Calculated properties

With RPBE, we obtain for the (103) facet of CaNi₂Ge₂ (I4/mmm) a DFT-RPBE CO adsorption energy of -1.15 eV.
Calculations on the (10-17) surface of In2BiTe (R-3m) with RPBE (remark: relaxed again to a volume 9% larger than its try's) yield a DFT-RPBE CO adsorption energy of -0.02 eV, a DFT-RPBE COOH adsorption energy of -0.01 eV and a ΔE_CO* − ΔE_COOH* calculated with RPBE of -0.01 eV.
Calculations on the (10-10) facet of V₂GeC MAX phase with RPBE yield a DFT-RPBE CO adsorption energy of -1.09 eV.
With RPBE, we obtain for the (0001) facet of Ti₄SiN₃ (P6₃/mmc) (slab: large) a DFT-RPBE CO adsorption energy of -2.527 eV.
With RPBE, we obtain for the (001) facet of CeRhSi₂ (Cmcm) (slab: large) a DFT-RPBE CO adsorption energy of -1.138 eV.
Calculations on Ta₄W₂Mo₃ (P-3m1) with RPBE yield a DFT-RPBE CO adsorption energy of -1.796 eV.
Calculations on the (01-11) surface of InSnSb (P3m1) with RPBE (remark: relaxed again to a volume 12% larger than its try's) yield a DFT-RPBE CO adsorption energy of -0.02 eV, a DFT-RPBE COOH adsorption energy of 0.07 eV and a ΔE_CO* − ΔE_COOH* calculated with RPBE of -0.09 eV.
Calculations on W₂Si (I4/mcm) (slab: large) with RPBE (remark: −2.07 eV on another face) yield a DFT-RPBE CO adsorption energy of -1.832 eV.
With RPBE, we obtain for the (001) facet of NbPd₆Ag (P4/mmm) a DFT-RPBE CO adsorption energy of -1.23 eV.
With RPBE, we obtain for the (112) facet of NbW₂B₄ (Immm) a DFT-RPBE CO adsorption energy of -1.478 eV.
Calculations on the (211) facet of YPd₄P₂ (P4₂/mnm) with RPBE yield a DFT-RPBE CO adsorption energy of -1.059 eV.
With RPBE, we obtain for the (101) facet of YIrGa₃ (Pnma) (slab: large) a DFT-RPBE CO adsorption energy of -1.394 eV.
Calculations on the (10-11) surface of Ca2Pd5Au12 (R-3m) with RPBE yield a DFT-RPBE CO adsorption energy of -1.22 eV.
Calculations on the (100) surface of Ru4BeSi3 (I4/mmm) with RPBE yield a DFT-RPBE CO adsorption energy of -1.71 eV.
With RPBE, we obtain for In₂SnBi (P4mm) (remark: relaxed again to a volume 9% larger than its try's) a DFT-RPBE CO adsorption energy of -0.01 eV.
Calculations on the (110) surface of RuB2 (Pmmn) with RPBE yield a DFT-RPBE CO adsorption energy of -1.367 eV.
With RPBE, we obtain for the (010) facet of MgTi₄N₅ (Immm) a DFT-RPBE CO adsorption energy of -0.29 eV.
Calculations on the (0001) facet of ordered Hf₀.₂₅Zr₀.₇₅ (P6₃/mmc) (slab: large) with RPBE yield a DFT-RPBE CO adsorption energy of -2.495 eV.
Calculations on the (112) facet of CaPd₂P₂ (I4/mmm) with RPBE yield a DFT-RPBE CO adsorption energy of -0.757 eV.
With RPBE, we obtain for the (111) facet of Li₂AgSn (F-43m) a DFT-RPBE CO adsorption energy of -0.34 eV.
Calculations on Cu₅Sn₂Te₇ (C2) with RPBE (remark: relaxed again to a volume 9% larger than its try's) yield a DFT-RPBE CO adsorption energy of -0.54 eV, a DFT-RPBE COOH adsorption energy of -0.17 eV and a ΔE_CO* − ΔE_COOH* calculated with RPBE of -0.38 eV.
Calculations on the (010) facet of La₂Al₃Si (Pmm2) with RPBE yield a DFT-RPBE CO adsorption energy of -2.17 eV.
Calculations on the (01-18) facet of Ti₄CN₃ (R-3m) with RPBE yield a DFT-RPBE CO adsorption energy of -0.507 eV.
Calculations on the (100) facet of Ga₃Se₄ (P-43m) with RPBE (remark: relaxed again to a volume 11% larger than its try's) yield a DFT-RPBE CO adsorption energy of -0.05 eV, a DFT-RPBE COOH adsorption energy of 0.49 eV and a ΔE_CO* − ΔE_COOH* calculated with RPBE of -0.53 eV.
Calculations on the (0001) facet of CuGeAsSe (R3m) with RPBE yield a DFT-RPBE CO adsorption energy of -0.57 eV.
Calculations on the (111) facet of VB₃ (C2/m) with RPBE yield a DFT-RPBE CO adsorption energy of -0.996 eV.
With RPBE, we obtain for Zr₅Sb₃S (P6₃/mcm) a DFT-RPBE CO adsorption energy of -1.814 eV.
Calculations on the (100) surface of YPd5Ga2 (I4/mmm) with RPBE yield a DFT-RPBE CO adsorption energy of -0.98 eV.
With RPBE, we obtain for the (001) facet of Hf₅Ru₃ (P4/mmm) a DFT-RPBE CO adsorption energy of -3.384 eV.